DFT results

When FeGa2S4 [P-3m1] (spins alternating (0001) planes) is calculated with SOGGA11, the maximum site-projected spin moment is 3.311 μ_B.